DFT results

r2SCAN on HSE06 geometries gives Ag on In's site in bixbyite In2O3 in Ia-3 (charge -1, spin 1/2, on the In site with 6 O at a mean 2.19 Å, about C2 symmetry, nucleus: In with 6 O at 2.09 to 2.22 Å, 3.43 Å from the atom with the most spin, mean of 2 alike) a quadrupolar coupling constant CQ of ¹¹⁵In of 142 MHz and a Voronoi spin population of the atom of -0.001 electrons.